## InGaZnO₄ quenched into the amorphous state at 3 K ps⁻¹, O atom (bonded to 1 In, 1 Ga and 2 Zn at 1.83 to 2.12 Å), defect-free, melt-quenched sample 1
HSE06 on r²SCAN geometries results
remark: such values missed their lab check; a learned potential made the glass
¹⁷O NMR quadrupolar coupling parameter C_Q: -3.05 MHz